Computed values

(-111)-oriented monoclinic ZrO₂ after surface hydroxylation (4.5 × 10¹⁴ OH/cm² in bridging sites), surface O atom (bonded to 2 Zr, and to Hf of the adsorbate; 0.4 Å below the adsorbate-free surface's top heavy atom) beside the adsorbed product of the step O-H* + O-Hf(NEtMe)3* → (O)2Hf(NEtMe)2* + HNEtMe (earlier: Hf(NEtMe)4 binds at O-H and loses NEtMe as HNEtMe), adsorbed at a surface density of 0.75 × 10¹⁴ per cm² by r²SCAN on r²SCAN+rVV10 geometries (remark: the product may have lower forms) -> ground-state QTAIM charge of O -1.28 e, Bader charge on O in the core-hole state, including the charge of the hole -0.79 e
Si₂Cl₆(ad) → SiCl₂SiCl₃(ad) + Cl(ad) on Co/Si-terminated CoSi(100) precovered with CO at 3.4 × 10¹⁴ cm⁻², 1.17 nm² surface supercell by harmonic transition-state theory on rev-vdW-DF2 (remark: this method missed its lab check on clean surfaces' barriers; may be too fast, as any rise to the separated fragments isn't counted) -> log10 of the forward rate constant in s⁻¹ at 200 °C 11.6, log10 of the forward rate constant in s⁻¹ at 300 °C 11.8, log10 of the forward rate constant in s⁻¹ at 400 °C 11.9
SiO2 on 4H-SiC(11-20), O atom (bonded to 2 Si at 1.56 to 1.65 Å with an angle of 172°; 4.4 Å from the defect's centre; 4.6 Å into the amorphous SiO2 from the interface) at an O vacancy (charge -2; 2.0 Å into the amorphous SiO2 from the interface) in a stack by hybrid DFT (HSE06) (remark: one small model of the interface; its carriers may lie in a trap of the stack's own; the defect has rebonded away from its first site) -> ground-state IAO charge of O -0.93 e
monoclinic HfO2 (P21/c), C on O's site next to Ta on Hf's site, charge +2, spin 1/2, on the O site with 3 Hf at a mean 2.08 Å, about C1 symmetry, nucleus: C with 1 O at 1.44 Å, 1 Ta at 2.05 Å and 1 Hf at 2.28 Å, part of the defect and with the most spin by hybrid DFT (HSE06) -> ¹³C Fermi contact term a 84.3 MHz, b(¹³C) (where A∥ = a + 2b) 62.3 MHz, atomic spin population (Voronoi partitioning) 0.684 electrons, spin-up minus spin-down s occupation in the atom's PAW sphere 0.023 electrons, Np↑ − Np↓ in the atom's PAW sphere 0.339 electrons
clean α-Al₂O₃(0001) surface, C atom (bonded to 3 H and Si; one of 3 alike) of intact adsorbed SiMe3(NMe2), adsorbed at a surface density of 0.73 × 10¹⁴ per cm² by r²SCAN ΔSCF on r²SCAN+rVV10 geometries (remark: not checked against measurements) -> C 1s binding energy shift vs. C bound to 3 H and Si in gas-phase DMATMS -0.25 eV
substitutional Mn on an Mo site at the coincidence interface between tetragonal MoSi₂(110) and Si-terminated cubic 3C-SiC(111), substituting for Mo 1.2 Å from the interface plane, one solute atom per 0.71 nm², matched at 4:9 surface cells, rotated by 0.1°, SiC strained by -2% and -2.3% by DFT (r2SCAN) (remark: not checked against measurements; an idealized interface, with no sites tried inside the SiC) -> solute binding energy relative to a substitutional site in bulk MoSi₂, negative if bound -0.82 eV
Al(C₂H₅)₃* + RuCl₄* -> Al(C₂H₅)₃Cl* + RuCl₃* on Al/Ru-terminated RuAl (110) by RPBE//rev-vdW-DF2 (remark: this method puts whole depositions too far uphill; a bond is so stretched that an adsorbate may be little more than its pieces) -> energy change of the surface reaction, each species adsorbed on its own 1.02 eV
wurtzite GaN (P63mc), S on N's site next to interstitial H, net spin 0 μB at charge +2 and 1 μB at charge +1 by DFT (r2SCAN) (remark: one charge is never the lowest (negative U); the pair isn't bound at some charges; such values missed their lab check) -> Franck–Condon relaxation energy in charge state +2 after a vertical transition from charge state +1 0.83 eV, Huang-Rhys parameter for charge state +2, from the relaxed geometry of charge state +1 24, effective vibrational energy ħΩ of the charge +2 state along the +2/+1 configuration coordinate 30 meV, effective vibrational energy ħΩ of the charge +1 state along the +2/+1 configuration coordinate 30 meV, spectral width of the emission at T = 0 K (h⁺ capture, initial q = +1) 0.44 eV